Simulation summary

formula & space group & functional & result \\
\hline
Pd9PtBi2 & P4/mmm & r²SCAN & density of states at the Fermi level with spin-orbit coupling 0.66 per eV per atom \\
Cs3LaNb2O8 & P-3m1 & r²SCAN & V/N 21.6 Å3/atom \\
Ce2Zn6Ge3 & P-62m & r²SCAN & formation energy per atom -0.47 eV/atom \\
Zn2PtBr8 & C2/m & HSE & theoretical band gap 2.27 eV \\
Li6Mn2O7 & P-1 & r2SCAN+U shifted to the HSE06 gap & refractive index n for 589 nm light polarised at 32° to the c axis 2.11; refractive index n at 49° from [010] (λ = 589 nm) 2.21; refractive index at 589 nm for light polarized at 42° to a 2.24 \\
Dy4BIBr4 & C2/m & r2SCAN+rVV10 & intraband plasma frequency 2.16 eV; r.m.s. Fermi speed 3.63 ×10⁵ m/s; ρλ 41.5 ×10⁻¹⁶ Ω m²; smallest principal plasma frequency 0.85 eV; maximum Drude plasma frequency 3.44 eV; ρ × λ (best axis) 17.5 ×10⁻¹⁶ Ω m² \\
AgAuP4 & Cmmm & r²SCAN & electron occupation of the 4d subshell per silver atom 9.8; Ag 4d-band center vs. EF (occupied states) -4.69 eV; electron occupation of the 5d subshell per gold atom 9.4; Au 5d-band center vs. EF (occupied states) -5.40 eV; electron occupation of the 3p subshell per phosphorus atom 3.5; P 3p-band center vs. EF (occupied states) -4.64 eV \\
Cu3Zn3Ga & Cmmm & r²SCAN & intraband plasma frequency 7.61 eV; r.m.s. Fermi speed 10.8 ×10⁵ m/s; ρλ 9.60 ×10⁻¹⁶ Ω m²; smallest principal plasma frequency 7.45 eV; maximum Drude plasma frequency 7.85 eV; ρ × λ (best axis) 9.10 ×10⁻¹⁶ Ω m² \\
ZnAl2Te4 & P-42m & r2SCAN+rVV10 & conduction-band density-of-states effective mass 0.49 mₑ; Nc at 300 K 8.7e+18 cm⁻³; energy separation to the next conduction band 0.00 eV; hole effective mass 0.61 mₑ; density-of-states mass md* for holes 2.7 mₑ; effective density of states for holes at T = 300 K 1.1e+20 cm⁻³ \\
C18H28N4O8 & P-1 & HSE & theoretical direct gap Eg^dir 6.12 eV; theoretical electronic band gap Eg with SOC included 6.06 eV \\
Ca2Co3O8 & P63mc & r2SCAN+U & B/G 4.26; longitudinal acoustic velocity 6.53 km s⁻¹; shear wave velocity 2.76 km s⁻¹; average speed of sound 3.12 km s⁻¹; T_Debye 411 K; lower limit of lattice thermal conductivity 1.3 W m⁻¹ K⁻¹ \\
Ca2IrPtSn4 & Amm2 & r²SCAN & L* (CIELAB colour) 76; CIELAB a* -2; colour coordinate b* 1; C* value in CIELAB color space 2 \\
Bi2Mg4O9 & P-3c1 & r²SCAN & electron mass m* in the basal (ab) plane 0.35 mₑ; effective mass of electrons along the crystallographic c axis 0.35 mₑ \\
Zr3NiSi2 & Pnma & r²SCAN & ρ × λ (worst axis) 41.4 ×10⁻¹⁶ Ω m² \\
LiMg4Ru2H13 & P63/mmc & r²SCAN & Bader volume averaged over Li sites 3.8 Å³; Bader volume averaged over Mg sites 5.7 Å³; Bader volume averaged over Ru sites 18.2 Å³; Bader volume averaged over H sites 8.4 Å³ \\
Y2Ir2Al & C2/c & r²SCAN & theoretical band gap 0.00 eV \\
YbPd(CO3)2 & P-1 & r²SCAN & theoretical band gap 0.00 eV \\
Sr6Bi3O & Cmc21 & r2SCAN+rVV10 & density of states at the Fermi level with spin-orbit coupling 0.41 per eV per atom \\
IrCuAu & P4/nmm & r²SCAN & B0 199 GPa \\
VNi8B2 & C2/m & r²SCAN & density of electronic states at εF 0.56 per eV per atom \\
Ni2CoGe & I4/mmm & r²SCAN & Co local moment 1.75 μ_B \\
VIrPt2 & P4/mmm & r²SCAN & V local moment 1.36 μ_B; Ir local moment -0.31 μ_B; Pt local moment -0.11 μ_B \\
cotunnite (PbCl2) & Pnma & r2SCAN+rVV10 & EFG tensor eigenvalue Vzz for Pb 3.84 ×10²¹ V/m²; electric field gradient asymmetry η at the lead nucleus 1 \\
C7H7Cl2N & P21/c & r2SCAN+rVV10 & formation energy per atom -0.11 eV/atom \\
YMo2 & Fd-3m & r²SCAN & shear elastic modulus 44.7 GPa; elastic modulus 122 GPa; ν 0.36; ρ_calc 7.87 g/cm^3; bulk modulus B 147 GPa; AU 0.09 \\
TlBa2O3Br & P4/nmm & r2SCAN shifted to the HSE06 gap & theoretical absorption onset relative to the band gap 1.22 eV; direct absorption onset at α = 10 μm⁻¹ 2.81 eV; direct-transition absorption coefficient α(589 nm) 0.00 per μm; maximum theoretical PV efficiency for a 0.5-micrometer-thick absorber (direct absorption only) 6.2 % \\
Ba2MnF6 & I4/mmm & r2SCAN+U & elastic stiffness constant C11 129 GPa; elastic stiffness constant C12 25.6 GPa; elastic stiffness constant C13 46.6 GPa; elastic stiffness constant C33 65.4 GPa; elastic stiffness constant C44 25.3 GPa; elastic stiffness constant C66 18.1 GPa \\
Mg2Pd5Sb & Pbam & r²SCAN & 400–700 nm absorption cross section per volume of a sphere in water in the small-particle limit 20 μm²/μm³; 700–1350 nm absorption cross section per volume of a sphere in water in the small-particle limit 4.9 μm²/μm³ \\
Sr3Ir2C & C2/c & r²SCAN & density of electronic states at εF 0.49 per eV per atom \\
Hf2MnAg & P4/mmm & r²SCAN & wavelength at the reflectance minimum 610 nm; reflectance at the dip 47 % \\
Ca2PdH6 & I4/mmm & r²SCAN & ε2^inter(3 eV) 2.4; ε2^inter(5 eV) 2.3 \\
Co3TeO8 & P1 & r2SCAN+U shifted to the HSE06 gap & theoretical absorption onset relative to the band gap 0.13 eV; direct absorption onset at α = 10 μm⁻¹ 1.37 eV; direct-transition absorption coefficient α(589 nm) 2.3 per μm; maximum theoretical PV efficiency for a 0.5-micrometer-thick absorber (direct absorption only) 29.3 % \\